First-principles data

| formula | method | remark | forward barrier Ea,fwd, referenced to the adsorbed reactant [eV] |
|---|---|---|---|
| the reaction CH3C(CH)O* → CH3CCH* + O* on Ni/Si-terminated NiSi(111) | rev-vdW-DF2 | this method missed its lab check | 1.05 |